crystal	space group	functional	result
MgZn5O6	P-3m1	MACE-MPA-0 (machine-learned potential)	bulk modulus B0 175 GPa
Sr2CdI6	P-31m	HSE06+D3	mass density 4.376 g/cc; average nearest-neighbor distance 3.092 Å; a-axis lattice constant 7.998 Å; c-axis length 7.186 Å; mean separation ⟨d⟩ between strontium and its 6 closest neighbors 3.280 Å